First-principles data

rock-salt TiN in Fm-3m, dilute Cu solute by PBEsol -> copper heat of solution 2.05 eV, Cu dissolution enthalpy under solute-saturated conditions 2.05 eV, relaxation volume of the Cu solute 0.4 Å3, heat of solution at saturation minus that from the element 0.00 eV
V8C7 in No. 212, isolated Cu solute atom by r2SCAN -> copper heat of solution 2.67 eV, Cu dissolution enthalpy under solute-saturated conditions 2.67 eV, relaxation volume of the Cu solute 0.3 Å3, heat of solution at saturation minus that from the element 0.00 eV
B9C3N8 in No. 115, isolated Cu solute atom by r2SCAN -> copper heat of solution 2.96 eV, Cu dissolution enthalpy under solute-saturated conditions 2.96 eV, relaxation volume of the Cu solute 7.0 Å3, heat of solution at saturation minus that from the element 0.00 eV
TaV3C in No. 62, isolated Cu solute atom by r2SCAN -> copper heat of solution 1.13 eV, Cu dissolution enthalpy under solute-saturated conditions 1.13 eV, relaxation volume of the Cu solute -0.7 Å3, heat of solution at saturation minus that from the element 0.00 eV
Hf4C3N in No. 221, isolated Cu solute atom by r2SCAN -> copper heat of solution 2.05 eV, Cu dissolution enthalpy under solute-saturated conditions 2.17 eV, relaxation volume of the Cu solute 8.8 Å3, heat of solution at saturation minus that from the element 0.13 eV
Ti2TaNbC4 in No. 186, isolated Cu solute atom by r2SCAN -> copper heat of solution 2.43 eV, Cu dissolution enthalpy under solute-saturated conditions 2.43 eV, relaxation volume of the Cu solute -1.7 Å3, heat of solution at saturation minus that from the element 0.00 eV
TaW4 in No. 139, isolated Cu solute atom by r2SCAN -> copper heat of solution 1.71 eV, Cu dissolution enthalpy under solute-saturated conditions 1.71 eV, relaxation volume of the Cu solute -2.4 Å3, heat of solution at saturation minus that from the element 0.00 eV
Zr3SiN in No. 63, isolated Cu solute atom by r2SCAN -> copper heat of solution -0.17 eV, Cu dissolution enthalpy under solute-saturated conditions 0.31 eV, relaxation volume of the Cu solute 0.9 Å3, heat of solution at saturation minus that from the element 0.49 eV